crystal, symmetry, system, method, total (electronic + ionic) dielectric constant
monoclinic Bi2LuO4F, C2/m, -, r2SCAN+D3(BJ)-ATM, 47
tetragonal Al2SnSe, I-42d, +1% (110) biaxial strain, r2SCAN, 14